r2SCAN meta-GGA gives a neutral Cu-site vacancy in monoclinic AlCu2Ni6Ca3 (C2/m) (36 atoms per supercell) a mean radial displacement of the defect's first coordination shell (positive outward) of -0.009 angstrom and a largest displacement magnitude among host-lattice atoms of 0.193 angstrom.
DFT (PBEsol) predicts that the (100) surface of Sr2AuCu (P21/m) (11.5 Å film) has an electronic density of states near the Fermi level (within about 0.2 eV) of 0.491 states/eV per atom.
r2SCAN meta-GGA gives the (0001) surface of Pd2Sn3 (P63/mmc) (6.5 Å film) (remark: doubtful: the k-mesh, or the interpolation on it, may be too coarse) a height difference between the highest and lowest nuclei in the film of 4.460 angstrom and a separation of the closest pair of atoms of 2.660 angstrom.
HSE06 hybrid DFT predicts that a substitutional N impurity at the C site (next to 6 Ti) in rhombohedral Ti2Nb4TaC7 (R-3m) (14.3% N-doped) has an electronic density of states near the Fermi level (within about 0.4 eV) of 0.282 states/eV per atom.
HSE12 gives the (10-10) surface of RuCoCu (P-3m1) (8.9 Å film) a magnetic moment per atom of 1.13 μB per atom.
MEAM (force field) predicts that orthorhombic Ni3Co4 (100) (Immm) (6.1 Å slab) has a surface energy per unit area of 2.03 J m⁻².
mBEEF predicts that a substitutional vanadium impurity at the Nb site in B-Nb2O5 (on 1 of 8 sublattice sites) (remark: doubtful: it includes the strain energy of another functional's geometry) has a substitution energy E_sub of 1.99 eV.
r2SCAN+SOC gives a neutral Ca-site vacancy in trigonal ordered Ba0.5Ca0.5PtGa (P-3m1) (24 atoms per supercell) an electronic density of states near the Fermi level (within about 0.4 eV) of 0.522 states/eV per atom.
DFT (PBEsol) predicts that La2Si2O7 (P43212) has a static dielectric constant ε0 of 12.2.
PBE0 gives a neutral O vacancy in KMnCO3F (P-6c2) (42-atom cell) (remark: not the ground state) a computed width of the largest electronic gap close to EF of 4.717 eV, a computed energy gap between occupied and unoccupied states of 4.717 eV, a total spin moment per cell of 30 μ_B and a maximum atom-resolved spin moment of 4.412 μ_B.
r2SCAN+D4 gives a neutral N-site vacancy (site 3 of 4) in triclinic ordered Ga1.5Al0.5NP (P1) (32-atom cell, chemical potentials of the pure elements) an energy of formation of 2.50 eV.
r2SCAN meta-GGA predicts that a neutral Pt-on-Ir antisite (4-fold site) in tetragonal Ga4PtIr3Sr2 (P-4m2) (30 atoms per supercell) has an electronic density of states near the Fermi level (within about 0.4 eV) of 0.376 states/eV per atom.
DFT (PBEsol) predicts that a substitutional Pb impurity at the W site (4-fold site) in monoclinic W3La2O12 (C2/c) (on 1 of 6 sublattice sites) (remark: doubtful) has a computed width of the largest electronic gap close to EF of 1.410 eV.
PET-MAD-S 1.6 (machine-learned potential) predicts that triclinic B5P2AsSb2 (P1) has a bulk modulus of 136 GPa.
MEAM (force field) gives tetragonal CoFe8 (I4/mmm) a volume per atom of 11.7 Å³ per atom.
r2SCAN meta-GGA gives a neutral P-site vacancy in monoclinic KH3Cu2P2O8F2 (C2/m) (36 atoms per supercell) a mean radial displacement of the defect's first coordination shell (positive outward) of 0.061 angstrom and a largest displacement magnitude among host-lattice atoms of 0.713 angstrom.
HISS gives rhombohedral ordered In0.2Ga0.2Al0.6Sb (11-20) (R3m) (4.4 Å slab) (remark: doubtful: it includes the strain energy of another functional's geometry) a surface energy per unit area of 0.50 J m⁻².
r2SCAN meta-GGA gives TiTaWAl (F-43m) a lattice parameter along the a axis of 6.396 angstrom.
DFT (PBEsol) gives tetragonal CoMo4Ta5 (P4/mmm) a lowest zone-center optical phonon frequency (negative if imaginary) of 42.32 cm^-1.
rVV10 gives monoclinic ordered Hf0.75Ti0.25S0.5Se1.5 (C2/m) an electronic density of states near the Fermi level (within about 0.4 eV) of 0.180 states/eV per atom.
HSE06 hybrid DFT gives orthorhombic Al5GaNi6 (Cmmm) an electronic density of states near the Fermi level (within about 0.4 eV) of 0.309 states/eV per atom.
r2SCAN meta-GGA predicts that orthorhombic Sn4As3S (Cmmm) has a lattice parameter along the a axis of 8.098 angstrom, a lattice parameter b of 11.55 angstrom and a c of 4.073 angstrom.
PBEsol+DMFT predicts that hexagonal Co3V (P63/mmc) has a maximum long-time d-shell magnetic moment in the paramagnetic phase of 0.214 μ_B, a largest equal-time local magnetic moment of any d shell of 1.850 μ_B and a quasiparticle mass renormalization of 1.491.
DFT (PBEsol) predicts that a neutral Se vacancy in a sheet of Pd5SnSe2 (32-atom cell, from the pure elements) (remark: doubtful) has an energy of formation of 1.70 eV.